## amorphous TiO$_{2}$ with 4.1 OH/nm², reaction O-H* + HfCp2Me2 → O-Hf(C5H5)Me2* + CpH (HfCp2Me2 = bis(cyclopentadienyl)dimethylhafnium), surface cell area 1.46 nm², p = 10 Pa
transition-state theory on HSE06-D3(BJ)//r2SCAN+rVV10 results
remark: r2SCAN+rVV10 missed its lab check on sticking probabilities; one patch of a glass that a learned potential made; with estimated vibrations
log10 of the site-normalised net rate (s⁻¹) at 150 °C, parallel reactions not considered: -2.0
log10 of the site-normalised net rate (s⁻¹) at 250 °C, parallel reactions not considered: -1.3
log10 of the site-normalised net rate (s⁻¹) at 350 °C, parallel reactions not considered: -1.5
log10 of the site-normalised net rate (s⁻¹) at 450 °C, parallel reactions not considered: -1.6

## amorphous In-Ga-Zn-O (In:Ga:Zn = 1:3:6), O atom (bonded to 1 Ga and 2 Zn; to 2 Ga and 2 Zn without the defect; 3.97 Å from the defect) at an O vacancy (charge +2; the missing O was bonded to 1 Ga and 3 Zn; nearest metals Zn at 2.1 Å, Zn at 2.4 Å, Ga at 2.5 Å, Ga at 2.9 Å and Zn at 3.2 Å)
r2SCAN results
remark: not checked against measurements; a learned potential made the glass; the structure isn't a minimum in HSE06; includes a lasting rearrangement of the glass; without the cell's charged background, about 0.2 eV higher per unit of positive charge; with the core hole its sign may differ
ΔE$_{B}$(O 1s, initial state) with respect to the pristine-film O average: 0.07 eV
initial-state O 1s core-level shift (CLS) from the same atom's binding energy in the pristine structure: -0.10 eV

## β-Si3N4(0001) with 6.0 NH2 and 6.0 NH per nm², etch step (*N)2(*NH)SiF + H2O(g) → (*N)(*NH)SiF(OH) + *NH (H2O breaking the Si-N back bond (to *N)), 1.50 nm² cell
RPBE//r2SCAN+rVV10 results
remark: not checked against measurements
reactant adsorption energy before reaction (negative means binding): -0.15 eV
energy of the product relative to the separated reactants: 0.79 eV
reaction energy from the separated reactants to the product, at the best site found: 0.38 eV

## InGaZnO$_{4}$ in the amorphous state, Zn atom (bonded to 5 O; 3.22 Å from the defect) at interstitial H (charge -1; as a hydroxyl; nearest metals Ga at 2.3 Å, Ga at 2.4 Å, Ga at 2.7 Å, Zn at 2.7 Å and Zn at 2.7 Å)
HSE06 on r2SCAN geometries results
remark: such values missed their lab check; a learned potential made the glass; the structure isn't a minimum in HSE06; it may ionize in a larger cell; metals trap two of the electrons, and in HSE06 such forms are almost never as stable as charge +1; includes a lasting rearrangement of the glass
⁶⁷Zn NQCC (C_Q): 14.8 MHz

## SiO$_{2}$ in the amorphous state, reaction Si-O + H2 → Si-H + H-O of one molecule with one Si-O bond, site selected as typical, Si–O distance 1.63 Å, first shell of 4 O for the attacked Si and 2 Si for the leaving O, Si–O–Si = 128°
rev-vdW-DF2 on r2SCAN+rVV10 geometries results
remark: barely checked against measurements; a learned potential made the glass; probably about 0.2 eV too low, to judge by coupled cluster on molecules
barrier height ΔE‡ relative to the infinitely separated molecule and glass: 2.46 eV
activation barrier ΔE‡ referenced to the molecule's most stable precursor state at the bond: 2.60 eV

## gas-phase dissociation Co(NH2)(chd)⁺ → Co(chd) + NH2⁺, chd: 1,3-cyclohexadiene
ωB97M-V//ωB97X-D3(BJ) results
remark: not checked against measurements; a ground state's spin is unsure
E$_{diss}$ at 0 K: 8.28 eV

## w-Al$_{0.67}$Sc$_{0.33}$N:La with La at 8.33% of cation sites, (0001)-oriented film at -2% biaxial strain, single Al$_{28}$Sc$_{16}$La$_{4}$N$_{48}$ special quasirandom structure
r2SCAN+rVV10 results
effective coordination number of N: 3.6
d$_{mean}$(N), bond length: 1.955 Å

## c-CCCH(O)CHCHCH/Mo(110)
rev-vdW-DF2 results
net Bader charge of the adsorbate: -2.03 e
adsorption-induced work function change at a coverage of one adsorbate per 1.12 nm²: -0.62 eV
largest harmonic frequency of the adsorbed species: 3070 cm-1